DFT results

crystal	symmetry	theory	formation enthalpy [eV atom⁻¹]
Li<sub>2</sub>SeBr<sub>6</sub>	P-31m	r2SCAN+rVV10	-0.86
CaCu<sub>5</sub>	P6/mmm	r2SCAN	-0.12
ordered KTe<sub>0.5</sub>S<sub>1.5</sub>	P2<sub>1</sub>/c	r2SCAN+rVV10	-0.89
Sr<sub>2</sub>Pd<sub>6</sub>Sn	C2/m	r2SCAN	-0.60